Simulation summary

According to RPBE//rev-vdW-DF2, the reaction CHNH* → CNH* + H* on Si-terminated tetragonal WSi2(112) (remark: not checked against measurements; the surface itself rearranges) has a reaction energy for separately adsorbed reactants and products of 0.11 eV.